DFT results

An O atom (bonded to 3 In; 3.42 Å from the defect) at interstitial H (charge -1; as a hydroxyl; nearest metals In at 2.6 Å, In at 3.0 Å, In at 3.0 Å, In at 3.3 Å and In at 3.3 Å) in a-In-Zn-O (cation ratio In:Zn = 5:1) was studied in HSE06 on r2SCAN geometries (remark: such values missed their lab check; a learned potential made the glass; the structure isn't a minimum in HSE06; it may ionize in a larger cell; metals trap two of the electrons, and in HSE06 such forms are almost never as stable as charge +1; includes a lasting rearrangement of the glass), where its ¹⁷O quadrupolar coupling constant C_Q equals 6.25 MHz.